Computed values

We ran hybrid DFT (HSE06) on LaNb₃O₉ (space group C2/m) and found that its formation enthalpy is -3.0 eV/atom.
When Sb₄S₃ (space group Pnma) is calculated with r2SCAN+D4, the formation enthalpy is -0.1 eV/atom.
When CaZn2Se3 (space group Cc) is calculated with DFT (r2SCAN), the formation enthalpy is -1.2 eV/atom.
As measured, CrAl7 (θ, C2/m) has a formation enthalpy of -107 kJ/mol. When CrAl₇ (space group Fm3̄m) is calculated with DFT (r2SCAN), the formation enthalpy is -0.1 eV/atom.
We ran HSE06+D3 on Bi₃GaTe₆ (space group R3m) and found that its formation enthalpy is -0.2 eV/atom.
When ErBiO₃ (space group R3c) is calculated with r2SCANh, the formation enthalpy is -2.6 eV/atom.
We ran r2SCAN+rVV10 on LiCaNi₂P₂ (space group P3̄m1) and found that its formation enthalpy is -0.9 eV/atom.
We ran DFT (r2SCAN) on Ti₃VC₄ (space group Cmmm) and found that its formation enthalpy is -0.9 eV/atom.
When Pd3Ag (space group Cmmm) is calculated with DFT (r2SCAN), the formation enthalpy is 0.0 eV/atom.
When Ir₃S₈ (space group R3̄) is calculated with DFT (PBEsol), the formation enthalpy is -0.4 eV/atom.
We ran DFT (r2SCAN) on scandium chromite (space group Pnma) and found that its formation enthalpy is -3.1 eV/atom.
When HoNiCu4 (space group P-6m2) is calculated with DFT (r2SCAN), the formation enthalpy is -0.2 eV/atom.